Calculated properties

According to r²SCAN+rVV10, monoclinic PdIBr (P21/c) has a Pd 4d orbital occupancy per atom of 9.0, a normalized first moment of the occupied Pd 4d projected density of states about the VBM of -2.19 eV, an I 5p orbital occupancy per atom of 5.0, a normalized first moment of the occupied I 5p projected density of states about the VBM of -2.59 eV, a Br 4p orbital occupancy per atom of 5.3 and a normalized first moment of the occupied Br 4p projected density of states about the VBM of -2.90 eV.

According to r²SCAN+U, orthorhombic Cs2LiPuI5 (Cmc21) has a Vzz at the Li nucleus of 0.086 ×10²¹ V/m², a quadrupole asymmetry parameter for lithium of 0.56, an absolute value of eQV_zz/h at the lithium nucleus of 0.083 MHz and a max. NQR freq. (Li) of 0.044 MHz.

According to r²SCAN, monoclinic La3Al4Ge4 (C2/m) has an interband imaginary permittivity ε″ at 3 eV of 16 and an interband imaginary permittivity ε″ at 5 eV of 8.3.

According to r²SCAN, monoclinic MgBe2TeO6 (C2/c) has a mn* at 9° to the bc-plane normal of 0.47 m0, a b-axis electron effective mass of 0.51 m0 and a conduction-band effective mass at 9° from the c axis of 0.63 m0.